Crystal; Symmetry; Functional; Result
Zr2Hf2CN3; No. 166; derived from r²SCAN and from the RPA on formation and cohesion (on r²SCAN's orbitals); abs(ΔE_f(RPA) − ΔE_f(DFT)) 0.09 eV per atom
TiSnWO7; P-1; r²SCAN+rVV10; cell volume per atom 11.4 A^3/atom